DFT results

Within DFT (PBEsol), a Ni_Pd center in Cu3Au-type Pd3Sn (1 of 24 replaced) (remark: doubtful: the moment doesn't fit the electron count, so bands are partly filled on this k-mesh) is found to have a calculated gap between filled and empty levels of 0.000 eV.
Within DD-RSH-CAM, a neutral O interstitial in SrCoO6At (P312) (27-atom cell) is found to have a calculated gap between filled and empty levels of 3.146 eV and a net spin moment of the cell of 2 μB.
A Re_Mg center in B8 magnesium telluride (1 of 18 replaced) was studied in HSE06+SOC, where its calculated gap between filled and empty levels equals 1.178 eV, its net spin moment of the cell equals 0.912 μB, its largest spin moment on one atom equals 0.870 μB and its largest orbital moment on one atom, in size equals 0.679 μB.
Within r2SCAN meta-GGA, S substituting for Cl (1-fold site) in H4Pb2CuO4Cl2 (P4mm) (1 in 4) is found to have a calculated gap between filled and empty levels of 0.444 eV.